Simulation summary

DFT-PBEsol gives interstitial Cu at the Σ5 (001) twist grain boundary in diamond-cubic Si (charge state q = 0, one solute per 1.48 nm² of boundary) (remark: not checked against measurements) a segregation energy from an interstitial site in bulk Si (negative if bound) (most stable site) of -0.49 eV.
HSE06 on r²SCAN geometries gives an H atom (neighbours Ga at 1.54 Å (which has 3 O); nearest O at 2.78 and 2.96 Å) at interstitial H (charge -1; as H on metal; nearest metals Ga at 1.5 Å and In at 3.3 Å) in amorphous InGaZnO4 of low density (4.75 g/cm³) (remark: such values missed their lab check, which had only other elements; a learned potential made the glass; usually not the lowest form at this charge) a quadrupole coupling C_Q of ²H of 0.078 MHz and a field-gradient asymmetry η of 0.03.